Calculated properties

r2SCAN run on SrMgSnS4 (I-4) finished: density = 3.28 g/cm³, energy above competing phases = 43 meV/atom, cohesive energy = 4.02 eV/atom
r2SCAN run on Ir4LaY (F-43m) finished: bulk modulus = 198 GPa
G0W0 from r2SCAN run on Sr3TeS2 (P-3m1), start: r²SCAN finished: least direct gap by G0W0 from r2SCAN = 3.89 eV, excess of the least direct gap over the band gap by G0W0 from r2SCAN = 0.63 eV
r2SCAN run on ZrTa2ReOs2 (P4/mmm) finished: formation energy = -0.48 eV/atom